Calculated properties

orthorhombic V4W3Al (Pmmm, orthorhombic) (wavelength: 633, thickness: 10) was studied in PBEsol, for the best-conducting or the mean polarisation (remark: above a zero of ε1 at 3.02 eV that is too damped to count), where its energy of the lowest plasmon for the best-conducting or the mean polarisation equals 22.25 eV.
tetragonal potassium pentafluoroaluminate (P4/mmm, tetragonal) was studied in a fit to the RPA's screening (on r²SCAN's bands), where its inverse range of the screening equals 1.48 Å⁻¹.
Within r²SCAN+rVV10, β-indium monoselenide is found to have a lattice thermal conductivity in its best direction at 300 K by the Boltzmann equation in r2SCAN of 12.07 W/(m K).
Y2Zr2N3 (R-3m) was studied in DFT-r2SCAN, where its volume equals 15 Å³ per atom.